First-principles data

formula	symmetry	case	functional	remark	result
Hf_Ti-doped TiO2 anatase (I41/amd) at 3.12% Ti-site occupancy (9.1×10^20 cm^-3)	-	periodic array of neutral dopants, at the undoped r2SCAN lattice, no spin-orbit coupling	LAK on r²SCAN geometries	not checked against measurements	free-carrier-to-dopant ratio n_free/N_dop (carriers in host bands) 0.00
regular O atom (as a self-trapping site) near the interface of amorphous Al2O3 on amorphous InGa3Zn2O8	-	0.1 Å into the amorphous InGa3Zn2O8 from interface 1, at a site bonded to 1 Al + 1 Ga	DFT-HSE06	one site in one model; shallow levels aren't counted	charge state stable throughout the band gap of amorphous InGa3Zn2O8 0.00 e
Sb2Te3	R-3m	tetradymite structure, in shear on (0001) along [2-1-10], other stresses relaxed	r²SCAN+rVV10	-	stored elastic energy under 1.4% shear deformation 0.3 meV/atom; stored elastic energy under 2.4% shear deformation 1.0 meV/atom; stored elastic energy under 3% shear deformation 1.5 meV/atom; stored elastic energy under 3.5% shear deformation 2.0 meV/atom; stored elastic energy under 4.4% shear deformation 2.9 meV/atom; stored elastic energy under 5.2% shear deformation 3.9 meV/atom
amorphous Si3N4 surface terminated with 4.3 NH2 and 4.3 NH groups per nm²	-	band of the N-H stretch of NH bonded to Hf and Si (one mode per cell) at the reacting site after the step N-H* + Hf(NMe2)4 → N-Hf(NMe2)3* + HNMe2, 1.2 nm² cell	r²SCAN+rVV10	not checked against measurements; one small patch, and a learned potential made the glass; the product may have lower forms	IR intensity per cell with the field normal to the surface 0.6 km/mol
gas-phase dissociative ionization e⁻ + SeMe(tBu) → SeMe⁺ + tBu + 2 e⁻	-	-	r²SCAN-D4//ωB97X-D3(BJ)	not checked against measurements	thermochemical onset at 0 K 11.02 eV
Ge	Fd-3m	bismuth on the germanium site at the undissociated screw dislocation, Burgers vector 1/2⟨110⟩, line along ⟨110⟩, core structure: glide set, reconstructed with a double period, one defect per 16.1 Å of line	DFT-r2SCAN	not checked against measurements	charge transition level ε(+1/0) at the dislocation core, relative to the bulk VBM 0.11 eV
Ni2Al3	P-3m1	antimony on the nickel site, rich limits set by the pure elements or spontaneous vacancies, ignoring other compounds	optB86b-vdW on r²SCAN geometries	not checked against measurements; may not be converged with the cell's size	Sb impurity formation energy in the Ni-rich limit, referenced to bulk Sb 3.51 eV; Sb impurity formation energy in the Al-rich limit, referenced to bulk Sb 1.97 eV
otherwise hydrogen-terminated Si(001) 2x1 surface with rebonded SB-type steps	-	reaction Cl* + H* → HCl(g) (recombinative desorption) at the two atoms of the upper terrace's last dimer (Si-Cl and Ge-H), 4.73 nm² cell	r²SCAN+rVV10	this method missed its lab check on barriers; no saddle was found	ΔE‡ 2.64 eV
the aqueous cleavage of the Si-O bond of Si(OH)3-OH by HF2⁻	-	4 further explicit waters, etchant at 1 mol/L, associative path	LC-ωPBE-D3(BJ)/SMD//B3LYP-D4	this method missed its lab check; in ωB97M-V/SMD it lies below a neighboring minimum, so is no barrier from that side	ΔG(separated reactants → TS2) at 25 °C (H transfer) 32.7 kJ/mol
RuTi	Pm-3m	Cr migration by the vacancy mechanism, on Ti's site, paired with a vacancy of Ti	DFT-r2SCAN	-	Q_B(Cr, TS) from Bader charge analysis 0.77 e; local magnetic moment on Cr in the transition state 2.50 Bohr magnetons; relaxation volume at the saddle point -2.9 Å³; shortest Cr-Ru interatomic distance at the saddle point 2.63 Å; shortest Cr-Ti interatomic distance at the saddle point 3.00 Å
β-Ga2O3	C2/m	nitrogen on the oxygen site adjacent to iron on the gallium site, charge +1, spin 5/2, on the Ga site with 6 O at a mean 2.00 Å and the O site with 3 Ga at a mean 1.87 Å, about Cs symmetry	PBEsol on HSE06 geometries	-	net spin magnetization summed over all Fe sites 4.01 electrons; net spin magnetization summed over all Ga sites 0.07 electrons; net spin magnetization summed over all N sites 0.13 electrons; net spin magnetization summed over all O sites 0.79 electrons
pristine molybdenum (110) substrate	-	O atom (bonded to C, and to 2 Mo of the surface; one of 2 alike) of intact adsorbed Cr(CO)6, coverage 0.89 per nm²	PBEsol ΔSCF on r²SCAN+rVV10 geometries	its lab check passed, but had no case like this	E_B(O 1s) (E_F = 0, calibrated to one experimental line) 531.51 eV
fluorinated monoclinic HfO2(001), with 7.6 bridging F per nm²	-	C atom (bonded to 3 H and C; one of 2 alike) of intact adsorbed Ru(EtCp)2, coverage 0.95 per nm²	r²SCAN ΔSCF on r²SCAN+rVV10 geometries	its lab check passed, but had no case like this; one of several forms of this termination; the surface is metastable, as it has a lower form	BE(C 1s) relative to E_vac of the surface prior to adsorption (single-line experimental calibration) 289.91 eV
pristine palladium (111) substrate	-	surface Pd atom (bonded to 9 Pd, and to O of the adsorbate; 0.1 Å above the adsorbate-free surface's top heavy atom) beside intact adsorbed HCOOH, coverage 0.95 per nm²	r²SCAN ΔSCF on r²SCAN+rVV10 geometries	-	E_B(Pd 3d5/2) (E_F = 0, calibrated to one experimental line) 335.05 eV; Pd 3d5/2 chemical shift referenced to the substrate's own Pd 3d5/2 line -0.03 eV; Pd 3d5/2 initial-state shift vs. the substrate line -0.03 eV; final-state contribution to the Pd 3d5/2 core-level shift relative to the substrate peak 0.00 eV
InGaZnO4 in the amorphous phase	-	In atom (with a share of the trapped electrons; neighbours O at 2.16, 2.17, 2.22, 2.26 and 2.30 Å; nearest metal In at 3.03 Å; 1.9 Å from the defect) at an O vacancy with one H 2.4 Å away (charge -1; as H on metal; the missing O was bonded to 3 In and 1 Ga; the metals nearest to the vacant site are Ga at 1.4 Å, In at 1.9 Å, In at 2.1 Å, In at 2.5 Å and Ga at 3.4 Å)	HSE06 ΔSCF on r²SCAN geometries	not checked against measurements; a learned potential made the glass; it may ionize in a larger cell; metals trap two of the electrons, and in HSE06 such forms are almost never as stable as charge +1; without the cell's charged background, about 0.2 eV higher per unit of positive charge	E_B(In 3d) − ⟨E_B(In 3d, defect-free film)⟩ -0.38 eV
wurtzite GaN	P63mc	Sc on Ga's site next to interstitial F, charge 0, spin 1/2, about Cs symmetry, nucleus: N with 3 Ga at 1.89 to 1.95 Å and 1 F at 2.17 Å, with the most spin	r²SCAN on HSE06 geometries	this charge is never the stable one	quadrupolar coupling constant C_Q for nitrogen-14 3.78 MHz; atomic spin population (Voronoi partitioning) 0.788 electrons